Calculated properties

| crystal | symmetry | system | method | result |
|---|---|---|---|---|
| Zr2Hf3Ir | R-3m | at the lattice parameters of Zr2Ti3Ir | DFT (r2SCAN) | mean nearest-neighbor separation 2.729 Å; Hf-site bond length averaged over the 12 nearest neighbours 2.926 Å |
| CaAuSi | P4/nmm | - | DFT (LDA) | computed band gap Eg 0.00 eV |
| K2FeGeTe4 | I-42m | +1% strain along the [001] axis, no transverse cell relaxation | hybrid DFT (HSE06) | total magnetic moment per atom 0.50 μ_B/atom |
| LaSeO | I4/mmm | - | DFT-PBEsol | lowest ω_opt(Γ) (< 0 if imaginary) 61.66 cm^-1 |